| compound | case | theory | remark | increase in resistance-area product over the clean boundary [fΩ m²] | resistance-area product [fΩ m²] | mean electron reflection probability [%] | G/A (Landauer) [×10¹⁵ S/m²] |
|---|---|---|---|---|---|---|---|
| intergranular C in hcp Ru (Σ7 (0001) twist boundary) | interstitial, 0.75 solute atoms per nm² | PBEsol + Landauer transport | the same calculation in r2SCAN missed its lab check on pure metals' clean boundaries; the solute changed the boundary's structure; may not be converged | -0.022 | 0.603 | 50.3 | 0.8336 |
| S at the Σ13 (510)[001] symmetric tilt grain boundary in bcc Mo | interstitial, 3.95 solute atoms per nm² | PBEsol + Landauer transport | the same calculation in r2SCAN missed its lab check on pure metals' clean boundaries; may not be converged | 0.379 | 0.939 | 54.5 | 0.5798 |
| B at the Σ11 (113)[1-10] symmetric tilt grain boundary in fcc Cu | interstitial, 3.14 solute atoms per nm² | LAK + Landauer transport | the same calculation in r2SCAN missed its lab check on pure metals' clean boundaries; may not be converged | 0.225 | 0.292 | 24.9 | 0.8511 |